DFT results

[r²SCAN] Cs2NaGdF6 in Fm-3m, cubic: effective valence band density of states (300 K) = 2.4e+21 cm⁻³, energy separation to the next valence band of the same spin = 0.00 eV, energy separation between the spin-up and spin-down valence-band maxima = 0.78 eV
[r²SCAN] Hf2ZrC3 in Pnma, orthorhombic: shear modulus G = 187 GPa, modulus of elasticity in tension = 446 GPa, transverse contraction ratio = 0.19, mass per unit volume = 10.6 g/cm³, bulk modulus (K) = 241 GPa, universal anisotropy factor A_U = 0.01
[r2SCAN+U] KCr2SnO8 in P1, triclinic: EFG V_zz (K) = -0.55 ×10²¹ V/m², EFG asymmetry parameter η at the K site = 0.47, magnitude of the K quadrupole coupling constant = 0.795 MHz, highest ν_NQR(K) = 0.412 MHz, EFG V_zz (Sn) = 2.67 ×10²¹ V/m², EFG asymmetry parameter η at the Sn site = 0.67
[r²SCAN] Ba4PtGa3 in Pmm2, orthorhombic: bare plasma frequency ω_pl = 2.38 eV, square root of the mean-square Fermi velocity = 2.72 ×10⁵ m/s, product of resistivity and mean free path = 25.7 ×10⁻¹⁶ Ω m², lowest Drude plasma frequency = 1.57 eV, maximum plasma frequency = 3.02 eV, best-axis ρλ = 17.6 ×10⁻¹⁶ Ω m²
[r²SCAN] YScGa3 in Cmcm, orthorhombic: cell volume per atom = 20.6 Å³/atom
[r²SCAN] Sr3Pd2Sn3 in Cmcm, orthorhombic: mean Bader atomic volume of strontium = 20.7 Å^3, mean Bader atomic volume of palladium = 27.8 Å^3, mean Bader atomic volume of tin = 34.2 Å^3
[r²SCAN] V3MnRu4 in Pmmm, orthorhombic: closest V–Ru contact distance = 2.50 angstrom, closest Mn–Ru contact distance = 2.60 angstrom
[r²SCAN] HfZr2Co in Cmcm, orthorhombic: ΔH_f = -0.14 eV per atom
[r²SCAN] LiBa3SbO6 in R-3c, rhombohedral: average Bader charge of Li = 0.91 e, average Bader charge of Ba = 1.55 e, average Bader charge of Sb = 2.93 e, average Bader charge of O = -1.42 e
[r²SCAN] YSc4Ni5 in P4/mmm: small-sphere absorption in water over the 400–700 nm range = 21 μm²/μm³, small-sphere absorption in water over the 700–1350 nm range = 8.3 μm²/μm³
[r2SCAN+U] CsKPuF6 in P-31c: ΔH_f = -3.51 eV per atom
[r²SCAN] Y2CoAuAl4 in Amm2, orthorhombic: mean Bader atomic volume of yttrium = 16.1 Å^3, mean Bader atomic volume of cobalt = 27.7 Å^3, mean Bader atomic volume of gold = 34.4 Å^3, mean Bader atomic volume of aluminum = 13.9 Å^3
[r²SCAN] Ni3AuSi6 in R-3m, rhombohedral: real part of the dielectric function at 633 nm = 6.9, imaginary relative permittivity (2nk) at 633 nm = 20
[HSE] EuCr2F12 in P-1, triclinic: computed E_gap = 1.15 eV
[r²SCAN] Sr3Pd4Ga2 in C2/m, monoclinic: interband contribution to ε_2 at 0.5 eV = 74, interband contribution to ε_2 at 0.75 eV = 44, interband contribution to ε_2 at 1 eV = 33, interband contribution to ε_2 at 1.25 eV = 19, interband contribution to ε_2 at 1.5 eV = 12, interband contribution to ε_2 at 2 eV = 7.6
[r²SCAN] Pt2CuGe in Cmcm, orthorhombic: interband contribution to ε_2 at 3 eV = 13, interband contribution to ε_2 at 5 eV = 6.5